First-principles data

r2SCAN molecular dynamics predicts that the recoil ejection of TiH from the surface of (100) surface of TiN, initially bare, with 5.6 hydrogen atoms added per square nanometer (outward normal recoil of the entire TiH group, E = 8.847 eV (4 Ti-N + 1 Ti-H bonds to the substrate, Ti depth 2.19 Å from the topmost atom), 0.71 nm² lateral cell, 0 K, 1 trajectory) has an upward displacement of the TiH after 8.8 fs of 0.510 angstrom, an upward displacement of the TiH after 18.97 fs of 1.05 angstrom, an upward displacement of the TiH after 29.24 fs of 1.52 angstrom, an upward displacement of the TiH after 42.74 fs of 2.04 angstrom, an upward displacement of the TiH after 59.24 fs of 2.53 angstrom and an upward displacement of the TiH after 78.74 fs of 3.01 angstrom.